DFT results

SiOCH, modeled as methylated amorphous SiO2 with 2.8 Si-CH3 and 1.4 OH per nm², (1,3-cyclohexadiene)(p-cymene)ruthenium adsorbed on a full inhibitor layer of (dimethylamino)trimethylsilane (bound by SiMe3(NMe2) + H* → SiC3H9* + C2H7N; 0.7 per nm²), 1.45 nm² periodic slab model by r2SCAN+rVV10 (remark: not checked against measurements; one patch of a glass that a learned potential made; the slab may have a lower form) -> molecular adsorption energy (negative if bound) -0.81 eV